[r2SCAN] Li3AmP2 [P-3m1, trigonal]: Am 6d electron count per atom (filled states) = 2.2, Am 5f electron count per atom (filled states) = 6.5, occupied Am 5f band centre relative to EF = -0.61 eV, P 3p electron count per atom (filled states) = 4.2, occupied P 3p band centre relative to EF = -2.10 eV
[r2SCAN] Ruddlesden–Popper NaSmTiO4 [P4/nmm, tetragonal]: Sm 5d electron count per atom (filled states) = 1.2, occupied Sm 5d band centre relative to the VBM = -2.17 eV, Ti 3d electron count per atom (filled states) = 2.0, occupied Ti 3d band centre relative to the VBM = -3.15 eV, O 2p electron count per atom (filled states) = 4.9, occupied O 2p band centre relative to the VBM = -1.96 eV
[r2SCAN] PrAgAl2 [R-3m, rhombohedral]: Pr 5d electron count per atom (filled states) = 2.4, occupied Pr 5d band centre relative to EF = -1.83 eV, Ag 4d electron count per atom (filled states) = 9.7, occupied Ag 4d band centre relative to EF = -5.50 eV, Al 3p electron count per atom (filled states) = 2.3, occupied Al 3p band centre relative to EF = -2.82 eV
[r2SCAN+rVV10] C14H15NO2 [Aea2, orthorhombic]: N 2p electron count per atom (filled states) = 3.7, occupied N 2p band centre relative to the VBM = -6.22 eV
[r2SCAN+rVV10] WMoTe2Se2 [P-3m1, trigonal]: Te 5p electron count per atom (filled states) = 4.0, occupied Te 5p band centre relative to the VBM = -3.13 eV, Se 4p electron count per atom (filled states) = 4.3, occupied Se 4p band centre relative to the VBM = -3.89 eV
[r2SCAN] Y2Au4ZnGa3 [P-4m2]: Ga 4s electron count per atom (filled states) = 1.3, occupied Ga 4s band centre relative to EF = -6.94 eV, Ga 4p electron count per atom (filled states) = 2.7, occupied Ga 4p band centre relative to EF = -3.27 eV
[r2SCAN] SrAgIn4 [Cmcm, orthorhombic]: Ag 4d electron count per atom (filled states) = 9.7, occupied Ag 4d band centre relative to EF = -5.56 eV, In 5s electron count per atom (filled states) = 1.3, occupied In 5s band centre relative to EF = -5.31 eV, In 5p electron count per atom (filled states) = 2.2, occupied In 5p band centre relative to EF = -2.88 eV
[r2SCAN+U] ZnFe2F6 [P21/c]: Zn 3d electron count per atom (filled states) = 10, occupied Zn 3d band centre relative to the VBM = -5.45 eV, Fe 3d electron count per atom (filled states) = 6.1, occupied Fe 3d band centre relative to the VBM = -3.27 eV, F 2p electron count per atom (filled states) = 5.8, occupied F 2p band centre relative to the VBM = -5.34 eV
[r2SCAN] V2CrNi [P4/mmm, tetragonal]: V 3d electron count per atom (filled states) = 3.9, occupied V 3d band centre relative to EF = -2.00 eV, Cr 3d electron count per atom (filled states) = 5.2, occupied Cr 3d band centre relative to EF = -1.97 eV, Ni 3d electron count per atom (filled states) = 8.7, occupied Ni 3d band centre relative to EF = -2.83 eV
[r2SCAN] La2Co3Ge5 [Ibam]: La 5d electron count per atom (filled states) = 2.3, occupied La 5d band centre relative to EF = -2.89 eV, La 4f electron count per atom (filled states) = 0.2, occupied La 4f band centre relative to EF = -1.74 eV, Co 3d electron count per atom (filled states) = 7.9, occupied Co 3d band centre relative to EF = -1.58 eV
[r2SCAN+rVV10] C15H16N2O [Cc, monoclinic]: C 2p electron count per atom (filled states) = 2.8, occupied C 2p band centre relative to the VBM = -5.48 eV, H 1s electron count per atom (filled states) = 0.6, occupied H 1s band centre relative to the VBM = -5.91 eV, O 2p electron count per atom (filled states) = 4.7, occupied O 2p band centre relative to the VBM = -4.08 eV
[r2SCAN] TlSr2TaO6 [P21/c]: Tl 6s electron count per atom (filled states) = 0.8, occupied Tl 6s band centre relative to the VBM = -5.66 eV, Tl 6p electron count per atom (filled states) = 0.7, occupied Tl 6p band centre relative to the VBM = -3.07 eV, Ta 5d electron count per atom (filled states) = 2.4, occupied Ta 5d band centre relative to the VBM = -3.20 eV
[r2SCAN] NaC3O3 [Fddd]: C 2p electron count per atom (filled states) = 2.0, occupied C 2p band centre relative to the VBM = -6.40 eV, O 2p electron count per atom (filled states) = 4.6, occupied O 2p band centre relative to the VBM = -4.16 eV
[r2SCAN] Pt5Al [Cmmm]: Pt 5d electron count per atom (filled states) = 9.0, occupied Pt 5d band centre relative to EF = -3.59 eV, Al 3p electron count per atom (filled states) = 2.1, occupied Al 3p band centre relative to EF = -5.15 eV
[r2SCAN+rVV10] CoTaTe3 [P21/m, monoclinic]: Te 5p electron count per atom (filled states) = 4.3, occupied Te 5p band centre relative to EF = -3.13 eV
[r2SCAN] Sr3Rh4Sb4 [Immm, orthorhombic]: Rh 4d electron count per atom (filled states) = 8.6, occupied Rh 4d band centre relative to EF = -2.27 eV, Sb 5s electron count per atom (filled states) = 1.6, occupied Sb 5s band centre relative to EF = -9.96 eV, Sb 5p electron count per atom (filled states) = 3.7, occupied Sb 5p band centre relative to EF = -3.33 eV
[r2SCAN+rVV10] RbKCdCl4 [I4mm, tetragonal]: Cl 3p electron count per atom (filled states) = 5.7, occupied Cl 3p band centre relative to the VBM = -1.12 eV
[r2SCAN] YN (yttrium mononitride) [P63/mmc, hexagonal]: Y 4d electron count per atom (filled states) = 1.4, occupied Y 4d band centre relative to the VBM = -1.96 eV, N 2p electron count per atom (filled states) = 4.2, occupied N 2p band centre relative to the VBM = -1.76 eV
[r2SCAN] MgRuCuGa [Pmmm, orthorhombic]: Ga 4p electron count per atom (filled states) = 2.6, occupied Ga 4p band centre relative to EF = -3.90 eV
[r2SCAN] AgPtO3 [R-3, rhombohedral]: Ag 4d electron count per atom (filled states) = 9.7, occupied Ag 4d band centre relative to EF = -2.55 eV, Pt 5d electron count per atom (filled states) = 7.5, occupied Pt 5d band centre relative to EF = -4.40 eV, O 2p electron count per atom (filled states) = 4.9, occupied O 2p band centre relative to EF = -4.08 eV
[r2SCAN] AgCrHfS4 [P2/m, monoclinic]: Ag 4d electron count per atom (filled states) = 9.8, occupied Ag 4d band centre relative to the VBM = -3.27 eV, Cr 3d electron count per atom (filled states) = 4.7, occupied Cr 3d band centre relative to the VBM = -2.33 eV, Hf 5d electron count per atom (filled states) = 2.6, S 3p electron count per atom (filled states) = 4.7
[r2SCAN] UPt2Ge2 [P4/nmm, tetragonal]: Ge 4s electron count per atom (filled states) = 1.3, occupied Ge 4s band centre relative to EF = -9.53 eV, Ge 4p electron count per atom (filled states) = 2.8, occupied Ge 4p band centre relative to EF = -4.08 eV
[r2SCAN] Ba2NiRhIn4 [Amm2]: Ba 5p electron count per atom (filled states) = 5.9, occupied Ba 5p band centre relative to EF = -13.77 eV, Ni 3d electron count per atom (filled states) = 9.0, occupied Ni 3d band centre relative to EF = -1.41 eV, Rh 4d electron count per atom (filled states) = 8.6, occupied Rh 4d band centre relative to EF = -1.92 eV
[r2SCAN] AgGa5Bi [P4/mmm]: Bi 6s electron count per atom (filled states) = 1.8, occupied Bi 6s band centre relative to EF = -10.54 eV, Bi 6p electron count per atom (filled states) = 2.8, occupied Bi 6p band centre relative to EF = -3.05 eV
[r2SCAN] La4Ni2Au5 [P2/m, monoclinic]: La 5d electron count per atom (filled states) = 2.2, occupied La 5d band centre relative to EF = -2.70 eV, La 4f electron count per atom (filled states) = 0.2, occupied La 4f band centre relative to EF = -2.35 eV, Ni 3d electron count per atom (filled states) = 8.9, occupied Ni 3d band centre relative to EF = -1.69 eV
[r2SCAN+rVV10] C4H6N4O8 [P-1, triclinic]: N 2p electron count per atom (filled states) = 2.2, occupied N 2p band centre relative to the VBM = -7.21 eV
[r2SCAN] AgZnIrF6 [P-31c]: Ag 4d electron count per atom (filled states) = 9.9, occupied Ag 4d band centre relative to the VBM = -1.40 eV, Zn 3d electron count per atom (filled states) = 10, occupied Zn 3d band centre relative to the VBM = -5.42 eV, Ir 5d electron count per atom (filled states) = 7.0, occupied Ir 5d band centre relative to the VBM = -1.83 eV
[r2SCAN+rVV10] Ba3UZrS6 [R-3c, rhombohedral]: S 3p electron count per atom (filled states) = 5.0, occupied S 3p band centre relative to the VBM = -3.79 eV
[r2SCAN] KCuZnS2 [Cmme, orthorhombic]: K 3p electron count per atom (filled states) = 6.0, occupied K 3p band centre relative to the VBM = -14.24 eV, Cu 3d electron count per atom (filled states) = 9.7, occupied Cu 3d band centre relative to the VBM = -1.66 eV, Zn 3d electron count per atom (filled states) = 10, occupied Zn 3d band centre relative to the VBM = -6.78 eV
[r2SCAN] KNdW2O8 (potassium neodymium tungstate) [C2/m, monoclinic]: K 3p electron count per atom (filled states) = 6.0, occupied K 3p band centre relative to the VBM = -10.99 eV, Nd 5d electron count per atom (filled states) = 1.1, occupied Nd 5d band centre relative to the VBM = -2.85 eV, W 5d electron count per atom (filled states) = 3.1, occupied W 5d band centre relative to the VBM = -3.82 eV
[r2SCAN] BaAu [Fm-3m]: Ba 5p electron count per atom (filled states) = 6.0, occupied Ba 5p band centre relative to EF = -14.27 eV, Au 5d electron count per atom (filled states) = 9.9, occupied Au 5d band centre relative to EF = -4.69 eV
[r2SCAN+rVV10] C12H6N2S3 [P-1, triclinic]: S 3p electron count per atom (filled states) = 3.8, occupied S 3p band centre relative to the VBM = -3.50 eV